* beta-silver gallium oxide: DFT-r2SCAN (remark: signs depend on the cell's orientation) NLO coefficient d33 -116 pm/V, NLO coefficient d32 9.45 pm/V, NLO coefficient d31 6.95 pm/V
* BeSnN2 (beryllium tin nitride) (No. 33): DFT-r2SCAN (remark: signs depend on the cell's orientation) NLO coefficient d32 2.94 pm/V, NLO coefficient d31 -1.61 pm/V, NLO coefficient d33 -0.19 pm/V
* MgGaAlTe2Se2 (C2): DFT-r2SCAN (remark: signs depend on the cell's orientation) NLO coefficient d16 33.1 pm/V, NLO coefficient d23 -28.5 pm/V, NLO coefficient d22 5.09 pm/V, NLO coefficient d14 2.17 pm/V
* TlSbP2S6 (No. 4): DFT-r2SCAN (remark: signs depend on the cell's orientation) NLO coefficient d22 44.9 pm/V, NLO coefficient d14 -7.16 pm/V, NLO coefficient d16 6.72 pm/V, NLO coefficient d23 -2.26 pm/V